Computed values

## rhombohedral BaSr2Mn2O8 (R3m)
HSE06 results
remark: doubtful: the cell and its end members may not have kept one structure
energy of mixing from Ba3Mn2O8 and Sr3Mn2O8 in the R-3m structure: 14.29 meV/atom

## rhombohedral Ba2SrMn2O8 (R-3m)
PBEsol results
remark: doubtful: the cell and its end members may not have kept one structure
energy of mixing from Ba3Mn2O8 and Sr3Mn2O8 in the R-3m structure: 12.46 meV/atom